## SiO2/Si3N4, N atom (bonded to 3 Si at 1.73 to 1.79 Å; 4.9 Å from the defect's centre; 3.1 Å into the amorphous Si3N4 from the interface) at an O vacancy (charge 0; 0.4 Å into the amorphous Si3N4 from the interface) in a stack
HSE06 ΔSCF results
remark: atoms' shifts narrowly missed their lab check; one small model of the interface
defect-induced shift in the N 1s binding energy of the same atom: -0.03 eV

## Ir(111)-(2×2)-O (θ = 1/4, fcc sites), N atom (bonded to 2 N, and to Ir of the surface) of intact adsorbed benzotriazole, coverage 0.98 per nm²
RPBE ΔSCF on r2SCAN+rVV10 geometries results
remark: not checked against measurements
core-level N 1s binding-energy shift (relative to N bonded to 2 N in gaseous benzotriazole, after adding the adsorbate-free surface's work function): 0.15 eV

## β-Si3N4 (P63/m), C on N's site next to Si on N's site, charge 0, on the N site with 3 Si at 1.73 Å, atom: N with 3 Si at 1.75 to 1.76 Å, 3.3 Å from the defect
PBEsol ΔSCF on r2SCAN geometries results
remark: such values missed their lab check
nitrogen 1s core-electron binding energy minus its value at the same site in the defect-free lattice: 0.34 eV
ΔEB(N 1s) relative to the perfect-crystal N site average: 0.06 eV

## Mo(110) surface with a 1/2 ML (2×1) oxygen overlayer in threefold sites, N atom (in C2H6N; bonded to 2 C, and to 2 Mo of the surface) of reacted Hf(NMe2)4 (split into C6H18HfN3 (on Mo and O) and C2H6N (on Mo)), coverage 0.89 per nm²
PBEsol ΔSCF on r2SCAN+rVV10 geometries results
remark: not checked against measurements; other products may be lower
BE(N 1s) + Φ(adsorbate-free surface) − BE(N 1s, N bonded to 2 C and Hf in Hf(NMe2)4 gas): 0.49 eV